RbCsHCl (R3m, No. 160), +0.8% biaxial strain parallel to (0001)
functional: MS-PBEl
energy relative to the unstrained cell: 0.207 meV/atom
mean in-plane stress, positive in tension: 0.138 GPa

geikielite (MgTiO3) (R-3), -3.6% uniaxial strain along [1-100], other dimensions held
functional: rigid-ion Morse (force field)
energy relative to the unstrained cell: 14.90 meV/atom
uniaxial stress, positive in tension: -13.00 GPa

NbTl2FrS4 (I-42m, No. 121), uniaxially strained by -0.8% along [110]
functional: GGA-PBEsol
energy relative to the unstrained cell: -0.006 meV/atom
uniaxial stress, positive in tension: -0.006 GPa

InGa6P7 (R3m), +2% biaxial strain in the (0001) plane, other dimensions held
functional: MACE-MPA-0 (machine-learned potential)
energy relative to the unstrained cell: 9.560 meV/atom
mean in-plane stress, positive in tension: 3.378 GPa

In3Hg3As2PSe3 (Cm, No. 8), (010) plane strained biaxially by +4.5%, remaining dimensions unchanged
functional: GGA-PBEsol
energy relative to the unstrained cell: 40.88 meV/atom
mean in-plane stress, positive in tension: 4.709 GPa

Mg2SiO4 (P-3m1, No. 164), uniaxially strained by +3.6% along [11-20]
functional: r²SCAN
energy relative to the unstrained cell: 5.429 meV/atom
uniaxial stress, positive in tension: 4.455 GPa

Al2GaN3 (I-4m2, No. 119), (001) plane strained biaxially by -3%, remaining dimensions unchanged
functional: PET-OMat-S+D3(BJ) (machine-learned potential)
energy relative to the unstrained cell: 27.88 meV/atom
mean in-plane stress, positive in tension: -14.71 GPa

Sn2ZrS2Se4 (P3m1, No. 156), uniaxial strain ∥ [0001]: +2.4%, transverse dimensions constant
functional: rVV10
energy relative to the unstrained cell: 1.478 meV/atom
uniaxial stress, positive in tension: 0.728 GPa

InK2CsCl6 (R3, No. 146), -2% biaxial strain parallel to (0001)
functional: GGA-PBEsol
energy relative to the unstrained cell: 2.064 meV/atom
mean in-plane stress, positive in tension: -0.487 GPa

AlZn3 (C2/m, No. 12), (010) plane strained biaxially by +2%, remaining dimensions unchanged
functional: HISS
remark: doubtful
energy relative to the unstrained cell: 6.824 meV/atom

LiNbO3-type ZnGeO3, uniaxially strained by -1% along [11-20]
functional: DFT-LDA
energy relative to the unstrained cell: 0.955 meV/atom
uniaxial stress, positive in tension: -3.298 GPa

Ti2HfTe6 (P-31m, No. 162), -3% biaxial strain parallel to (0001)
functional: HSE06+D3(BJ)
remark: doubtful
energy relative to the unstrained cell: 16.02 meV/atom

GaZn2AgSe4 (I-42m, No. 121), uniaxially strained by -2.4% along [110]
functional: GGA-PBEsol
energy relative to the unstrained cell: 2.901 meV/atom
uniaxial stress, positive in tension: -1.657 GPa

InZn2AgO4 (I-42m, No. 121), uniaxially strained by -3% along [110]
functional: DFT-LDA
energy relative to the unstrained cell: 2.560 meV/atom
uniaxial stress, positive in tension: -2.044 GPa

ordered Hf1.5Ti0.5Pd (P4mm, No. 99), -1.6% biaxial strain parallel to (001)
functional: MACE-MPA-0 (machine-learned potential)
energy relative to the unstrained cell: 3.418 meV/atom
mean in-plane stress, positive in tension: -1.821 GPa

AlInPAs (R3m, No. 160), +3% biaxial strain parallel to (0001)
functional: r²SCAN
energy relative to the unstrained cell: 20.27 meV/atom
mean in-plane stress, positive in tension: 4.287 GPa